crystal	system	theory	remark	stable charge with the Fermi level at the VBM of 4H-SiC [e]	stable charge with the Fermi level at the CBM of 4H-SiC [e]
C-site vacancy close to the SiO2/4H-SiC interface, model 3 with SiO2 on both polar faces	in 4H-SiC, 5.8 Å from interface 2 on the C face (000-1) facing SiO2, bonded to 4 Si	HSE06	one site in one model; shallow levels aren't counted	2	-2